First-principles data

We ran DFT-PBEsol on Ni$_{5}$FeMnCr (Immm) (remark: doubtful) and found that its energy of mixing from CrFe2Ni5 and CrMn2Ni5 in the I4/mmm structure is -6.449 meV/atom, its Poisson's ratio (Hill average) is 0.273, its longitudinal speed of sound in a polycrystal is 6.366 km/s, its transverse speed of sound in a polycrystal is 3.557 km/s and its elastic Debye temperature is 532.9 K.